Within EAM (force field), W3Pd2 (I4/mmm) (+1% biaxial strain in the (110) plane) is found to have an elastic strain energy of 0.790 meV/atom and a mean in-plane stress σ∥ (positive = tensile) of 0.665 GPa.
Within DFT-r2SCAN, tetragonal WMo4Si3 (tungsten molybdenum silicide) (I4/mcm) (shear strain of +2.25% between the [100] and [001] directions) is found to have a reflectivity at 589 nm of 51.10 %, a n(589 nm) of 3.551, a n(193 nm) of 2.169 and an absorption index k at 193 nm of 2.117.
tetragonal AgGa5 intermetallic (I4/mcm) was studied in DFT-r2SCAN, where its min. optical phonon freq. at Γ (imag. as negative) equals 17.42 1/cm.
CsCl-type VRu was studied in DFT (LDA), where its bulk modulus equals 288 GPa.
tetragonal Ir5CuAl4 intermetallic (P4/mmm) (-1.5% biaxial strain parallel to (001)) was studied in WC, where its near-Fermi-level density of states (DOS, window half-width ≈ 0.2 eV) equals 0.277 states/eV per atom.
Within DFT-PBEsol, triclinic W2Rh2CoAl5 intermetallic (P-1) (atomic ordering with P-1 symmetry) is found to have a theoretical bandgap energy of 0.0 eV.
Within DFT-PBEsol, monoclinic Pd5Sn intermetallic (C2/m) is found to have a near-Fermi-level density of states (DOS, window half-width ≈ 0.2 eV) of 0.601 states/eV per atom.
Within r²SCAN-L, orthorhombic Nb6Mg3Ag intermetallic (Amm2) (in the Nb6AgHg3 lattice) is found to have a near-Fermi-level density of states (DOS, window half-width ≈ 0.2 eV) of 0.750 states/eV per atom.
Within DFT-HSE06, hexagonal CaAuSb (calcium gold antimonide) (P63mc) (+0.8% biaxial strain parallel to (10-10)) is found to have a theoretical bandgap energy of 0.0 eV.
Within DFT (LDA), trigonal PbMn2S6 (lead manganese sulfide) (P-31m) (remark: not the ground state) is found to have a net magnetic moment μ of 0.5 μB per atom.
HfScCu2Si2 (P21/m) (-2.4% biaxial strain in the (100) plane) was studied in DFT-r2SCAN, where its near-Fermi-level density of states (DOS, window half-width ≈ 0.4 eV) equals 0.413 states/eV per atom and its mean in-plane stress σ∥ (positive = tensile) equals -7.891 GPa.
Within DFT-PBEsol, tetragonal MnFe2Ni intermetallic (P4/mmm) (+1.6% biaxial strain parallel to (001)) (remark: doubtful) is found to have a near-Fermi-level density of states (DOS, window half-width ≈ 0.2 eV) of 1.037 states/eV per atom, a mean magnitude of the group velocity on the Fermi surface of 3.082 10⁵ m/s, a spin polarization near the Fermi level of 11.67 %, a largest local spin magnetic moment μ_spin of 1.931 μ_B, an elastic strain energy of 4.456 meV/atom and a mean in-plane stress σ∥ (positive = tensile) of 4.107 GPa.